Simulation summary

Pd₃B (Imm2) was studied in r²SCAN, where its enthalpy of formation equals -0.22 eV per atom.
Within r²SCAN, KLaSiC₄N₈ (P2₁2₁2) is found to have a K-site Vzz of -2.14 ×10²¹ V/m², a K quadrupolar asymmetry parameter ηQ of 0.47, a magnitude of the K quadrupole coupling constant of 3.12 MHz, a highest-frequency K NQR line of 1.61 MHz, a La-site Vzz of -4.68 ×10²¹ V/m² and a La quadrupolar asymmetry parameter ηQ of 0.65.
Within r2SCAN+rVV10, C₅H₆OS (P2₁2₁2₁) is found to have a dNN(C–H) of 1.08 Å, a dNN(C–O) of 1.36 Å and a dNN(C–S) of 1.71 Å.
FeV₂Si (Ama2) was studied in r²SCAN, where its V/N equals 12.1 Å³/atom.